DFT results

Cs2 F6 Mn1 Pd1 in Fm-3m by r2SCAN → E_form -2.58 eV per atom
TaB2 (tantalum diboride) in R-3m by PBE → E_form -0.67 eV per atom [expt.: TaB2 (P6/mmm): formation enthalpy -209.3 kJ/mol (298 K)]
MoCrB4 in R-3m, no spin by r2SCAN → E_form -0.33 eV per atom
WF3 (tungsten trifluoride) in R32 by r²SCAN+U → E_form -2.40 eV per atom
O4 Th1 V1 in I41/amd by r2SCAN → E_form -3.37 eV per atom
F6 Fr2 Ti1 in P63mc by HSE06 → E_form -3.38 eV per atom
CsBeAsO4 in F-43m by r2SCAN → E_form -2.03 eV per atom
Al3 Mn8 Zn5 in Pm-3m by r2SCAN → E_form -0.15 eV per atom
Fe1 Gd2 La1 in Pnma by PBE → E_form 0.01 eV per atom
delafossite AgScO2 in R-3m by r²SCANh → E_form -2.52 eV per atom
Mn2 O7 Sr3 in I4/mmm by r²SCAN+rVV10 → E_form -2.78 eV per atom
Be3 Fe2 Ni1 in P63/mmc by r2SCAN → E_form -0.19 eV per atom
H6 Ir2 Li1 Sc1 in Fm-3m by r2SCAN → E_form -0.40 eV per atom
Hf1 Na6 O5 in I4mm by HSE06 → E_form -1.93 eV per atom
AgSiBS4 in I-4 by r2SCAN → E_form -0.52 eV per atom
Br2 Cl4 Re1 Ru1 in C2/m by r2SCAN → E_form -0.65 eV per atom
CaSiN2 (calcium silicon nitride) in I-42d by r2SCAN → E_form -1.43 eV per atom
Cs1 O5 Ta1 V1 in C2/m by r2SCAN → E_form -2.78 eV per atom
Al2 Nd1 Zn2 in I4/mmm by r2SCAN → E_form -0.51 eV per atom
FeMoI5 in Cmme by r2SCAN → E_form -0.38 eV per atom
B-niobium(V) oxide in C2/c by HSE06 → E_form -2.73 eV per atom [expt.: Nb2O5 (phase not stated): formation enthalpy -2.869 eV/atom (298 K)]
cubic cesium lead trichloride in Pm-3m by r2SCAN → E_form -1.77 eV per atom
CaO (quicklime) in P63/mmc by r2SCAN → E_form -3.12 eV per atom [expt.: CaO (cubic, Fm-3m): formation enthalpy -635.1 kJ/mol (298 K)]
BaZrV2O8 in P-3m1 by r2SCAN → E_form -3.08 eV per atom